[WC] AlVO3 in C2/m, #12: magnetic moment per atom = 0.40 μB/atom
[DFT (r2SCAN)] Ti5VAg8 in Cmmm, #65 (remark: not the ground state; doubtful): magnetic moment per atom = 0.17 μB/atom
[r²SCAN+rVV10] Fe4Ni in R-3m, #166, (10-11) facet, 6.3 Å slab: magnetic moment per atom = 2.49 μB/atom
[DFT (PBEsol)] CaCo2P2 in I4/mmm, #139: magnetic moment per atom = 0.21 μB/atom
[LDA (VWN)] MnAl (manganese aluminum) in Pm-3m, #221, (110) facet, 18.5 Å slab: magnetic moment per atom = 1.16 μB/atom
[DFT-LDA] UAs2 (uranium diarsenide) in P4/nmm, #129: magnetic moment per atom = 0.42 μB/atom
[DFT (PBEsol)] Eu2Ca4Sn3Pb5 in C2, #5: magnetic moment per atom = 0.99 μB/atom
[DFT (PBEsol)] DyNiIn2 in Cmcm, (010) surface, 10.2 Å film: magnetic moment per atom = 1.18 μB/atom
[DFT-LDA] W2MoVO8 in Cmm2, #35, (010) facet, 10.2 Å slab: magnetic moment per atom = 0.06 μB/atom
[SOGGA11] HfMn2O3 in P-62c, #190: magnetic moment per atom = 1.23 μB/atom
[DFT (r2SCAN)] Fe4CoPt2Ni in P4mm, (110) surface, 9.4 Å film: magnetic moment per atom = 1.97 μB/atom
[r²SCAN+D3(BJ)-ATM] V8AlGe2 in C2/m, (001) surface, 11.2 Å film (remark: doubtful: the cells may be in different spin or electronic states, so their differences needn't come from the stated change): magnetic moment per atom = 0.00 μB/atom
[DFT (PBEsol)] D019 Fe3Ga, (10-10) facet, 4.4 Å slab: magnetic moment per atom = 1.69 μB/atom
[DFT (PBEsol)] orthorhombic YFeO3 in Pnma, (001) surface, 7.7 Å film: magnetic moment per atom = 0.73 μB/atom
[GAM] Fe3Pt2Ni in C2/m, #12, (100) facet, 19.2 Å slab: magnetic moment per atom = 1.74 μB/atom
[DFT (r2SCAN)] Fe3CoNi3 in R3m, #160, (11-20) facet, 3.7 Å slab: magnetic moment per atom = 1.93 μB/atom
[DFT (PBEsol)] Ru2Co3Ni2 in Cm, #8, (010) facet, 5.3 Å slab: magnetic moment per atom = 0.77 μB/atom
[DFT-LDA] Pu2Rh2In in P4/mbm, #127, (100) facet, 11.1 Å slab: magnetic moment per atom = 1.98 μB/atom
[DFT (PBEsol)] Fe3Pt4Ni2 in C2/m, #12: magnetic moment per atom = 1.24 μB/atom
[LDA (VWN)] Np4AsP3 in Im-3m: magnetic moment per atom = 1.87 μB/atom
[optPBE-vdW] Co2PtCu2 in Immm, #71: magnetic moment per atom = 0.67 μB/atom
[r²SCAN+rVV10] Mn4RhCo3 in I4/mmm: magnetic moment per atom = 2.04 μB/atom
[DFT (PBEsol)] MnPtCuAl, (110) slab, ≈11 Å thick, Al → In substitution at the outermost Al sites: magnetic moment per atom = 0.97 μB/atom
[DFT (PBEsol)] V2Fe4Ni5Pt in I4mm: magnetic moment per atom = 1.03 μB/atom
[DFT (r2SCAN)] CsGdTe4 in P4/nbm: magnetic moment per atom = 1.17 μB/atom
[DFT-LDA] PdCuBr6 in C2/m, #12, two-dimensional (2D) nanosheet, 1 layer thick: magnetic moment per atom = 0.00 μB/atom
[hybrid DFT (HSE06)] BaRuPtO6 in P312, #149: magnetic moment per atom = 0.22 μB/atom
[SCAN+rVV10] MnS2 (manganese disulfide) in P-3m1, #164, two-dimensional (2D) nanosheet, N = 3 layers: magnetic moment per atom = 1.00 μB/atom
[DFT (PBEsol)] Cr5Al in P4/mmm, #123, (110) facet, 4.1 Å slab: magnetic moment per atom = 0.00 μB/atom
[r²SCAN+rVV10] NiSeO3 (nickel selenite) in Pnma, #62 (remark: not the ground state): magnetic moment per atom = 0.40 μB/atom
[BEEF-vdW] Sr2FeO3Br in P4/nmm, #129, two-dimensional (2D) nanosheet, 1 layer thick: magnetic moment per atom = 0.65 μB/atom
[DFT (PBEsol)] L12 Fe3Ni: magnetic moment per atom = 1.55 μB/atom